Calculated properties

Calculations on Ir4PdAuZn6 in I4/mmm (-1% axial strain in the [001] direction) with DFT (r2SCAN) yield a min. optical phonon freq. at Γ (imag. as negative) of 68.72 1/cm. Calculations on RbAuSeS2 in C2/c with DFT (PBEsol) yield an arithmetic mean of the Voigt and Reuss shear moduli of 7.58 GPa, a Young's modulus (Voigt–Reuss–Hill average) of 19.55 GPa, a ν (Hill average) of 0.289, a longitudinal acoustic velocity (polycrystalline average) of 2.205 km/s and a speed of sound (shear waves, polycrystal) of 1.202 km/s.